[PET-MAD-S 1.6 (machine-learned potential)] Ag3PSe4 (space group Pmn21): arithmetic mean of the Voigt and Reuss shear moduli = 13.09 GPa, VRH Young's modulus = 35.50 GPa, VRH Poisson's ratio = 0.355, longitudinal acoustic velocity (polycrystalline average) = 3.194 km s⁻¹, transverse elastic wave velocity in the polycrystal = 1.513 km s⁻¹, θD from elastic constants = 174.9 K
[EAM (force field)] Al2Cu4Co (space group I4mm): arithmetic mean of the Voigt and Reuss shear moduli = 30.90 GPa, VRH Young's modulus = 83.38 GPa, C11 = 121.6 GPa, C12 = 56.09 GPa, C13 = 93.31 GPa, C33 = 134.4 GPa
[MACE-MPA-0 (machine-learned potential)] Be2ZnCd5S8 (space group C2): arithmetic mean of the Voigt and Reuss shear moduli = 24.42 GPa, VRH Young's modulus = 64.37 GPa, VRH Poisson's ratio = 0.318, longitudinal acoustic velocity (polycrystalline average) = 4.611 km s⁻¹, transverse elastic wave velocity in the polycrystal = 2.382 km s⁻¹, θD from elastic constants = 284.4 K
[PET-OMat-S (machine-learned potential)] Nb2PtAg3 (space group Pmm2): arithmetic mean of the Voigt and Reuss shear moduli = 58.51 GPa, VRH Young's modulus = 155.5 GPa, VRH Poisson's ratio = 0.329, longitudinal acoustic velocity (polycrystalline average) = 4.489 km s⁻¹, transverse elastic wave velocity in the polycrystal = 2.266 km s⁻¹, θD from elastic constants = 293.5 K
[r2SCAN] MgCu2TiTe4 (space group I-42m): arithmetic mean of the Voigt and Reuss shear moduli = 13.99 GPa, VRH Young's modulus = 38.43 GPa, C11 = 64.04 GPa, C12 = 44.59 GPa, C13 = 43.56 GPa
[PET-OMAD-S (machine-learned potential)] Ga3N2As (space group I-4m2): arithmetic mean of the Voigt and Reuss shear moduli = 51.73 GPa, VRH Young's modulus = 136.1 GPa, C11 = 168.8 GPa, C12 = 103.8 GPa, C13 = 97.22 GPa, C33 = 173.9 GPa
[SevenNet-l3i5 (machine-learned potential)] SbAl2NAs2 (space group Imm2): arithmetic mean of the Voigt and Reuss shear moduli = 17.45 GPa, VRH Young's modulus = 48.41 GPa, VRH Poisson's ratio = 0.387, longitudinal acoustic velocity (polycrystalline average) = 4.559 km s⁻¹, transverse elastic wave velocity in the polycrystal = 1.957 km s⁻¹, θD from elastic constants = 240.1 K
[EAM (force field)] NiPdCo6 (space group Pmm2): arithmetic mean of the Voigt and Reuss shear moduli = 59.42 GPa, VRH Young's modulus = 160.6 GPa, VRH Poisson's ratio = 0.351, longitudinal acoustic velocity (polycrystalline average) = 5.296 km s⁻¹, transverse elastic wave velocity in the polycrystal = 2.535 km s⁻¹, θD from elastic constants = 374.5 K
[MACE-MPA-0 (machine-learned potential)] Pb3Sc6Cd2Mg (space group C2/m): arithmetic mean of the Voigt and Reuss shear moduli = 28.79 GPa, VRH Young's modulus = 73.97 GPa, VRH Poisson's ratio = 0.285, longitudinal acoustic velocity (polycrystalline average) = 3.742 km s⁻¹, transverse elastic wave velocity in the polycrystal = 2.052 km s⁻¹, θD from elastic constants = 239.2 K
[r2SCAN] InMnTa2 (space group P4/mmm) (remark: doubtful: differences from other cells or methods may come from unequal k-meshes, smearings or other settings): arithmetic mean of the Voigt and Reuss shear moduli = 75.98 GPa, VRH Young's modulus = 198.3 GPa, C44 = 55.72 GPa
[PET-MAD-S 1.6 (machine-learned potential)] CuAuLu2 (space group Pmc21): arithmetic mean of the Voigt and Reuss shear moduli = 31.73 GPa, VRH Young's modulus = 84.79 GPa, VRH Poisson's ratio = 0.336, longitudinal acoustic velocity (polycrystalline average) = 3.253 km s⁻¹, transverse elastic wave velocity in the polycrystal = 1.617 km s⁻¹, θD from elastic constants = 196.2 K
[MACE-MPA-0 (machine-learned potential)] GaSc3O (space group C2/c): arithmetic mean of the Voigt and Reuss shear moduli = 33.40 GPa, VRH Young's modulus = 88.86 GPa, relative total energy (Pm-3m phase taken as zero) = 101.5 meV/atom, VRH Poisson's ratio = 0.330, longitudinal acoustic velocity (polycrystalline average) = 5.681 km s⁻¹, transverse elastic wave velocity in the polycrystal = 2.860 km s⁻¹
[PET-OMat-S (machine-learned potential)] Ag2MgSiS2TeSe (space group Cc): arithmetic mean of the Voigt and Reuss shear moduli = 8.80 GPa, VRH Young's modulus = 22.64 GPa, VRH Poisson's ratio = 0.286, longitudinal acoustic velocity (polycrystalline average) = 2.687 km s⁻¹, transverse elastic wave velocity in the polycrystal = 1.471 km s⁻¹, θD from elastic constants = 161.8 K
[PET-MAD-S 1.6 (machine-learned potential)] Cu3Au4 (space group I4/mmm) (remark: doubtful: it relaxed to a cell whose proportions differ from the given one's by over 8%): arithmetic mean of the Voigt and Reuss shear moduli = 31.26 GPa, VRH Young's modulus = 86.55 GPa, C11 = 164.9 GPa, C12 = 102.5 GPa, C13 = 115.5 GPa, C33 = 132.2 GPa
[PET-MAD-S 1.6 (machine-learned potential)] Cd5ZnSe3Te3 (space group P3m1): arithmetic mean of the Voigt and Reuss shear moduli = 14.35 GPa, VRH Young's modulus = 38.75 GPa, C11 = 63.72 GPa, C12 = 33.31 GPa, C13 = 29.37 GPa, C33 = 77.43 GPa
[EAM (force field)] Ni9Fe7 (space group I4/mmm) (remark: not the ground state; doubtful: it relaxed to a cell whose proportions differ from the given one's by over 8%): arithmetic mean of the Voigt and Reuss shear moduli = 56.75 GPa, VRH Young's modulus = 150.4 GPa, C11 = 168.7 GPa, C12 = 134.1 GPa, C13 = 127.3 GPa, C33 = 176.9 GPa